an isolated pair of neutral Rb and Cd atoms (lowest electronic state found, relative to the separate atoms) was studied in scalar-relativistic r2SCAN (remark: not checked against measurements), where its energy relative to the separated atoms at R = 1.3 Å equals 61.85 eV, its energy relative to the separated atoms at R = 1.4 Å equals 42.76 eV, its energy relative to the separated atoms at R = 1.5 Å equals 29.94 eV, its energy relative to the separated atoms at R = 1.6 Å equals 21.23 eV, its energy relative to the separated atoms at R = 1.8 Å equals 11.14 eV and its energy relative to the separated atoms at R = 2 Å equals 6.178 eV.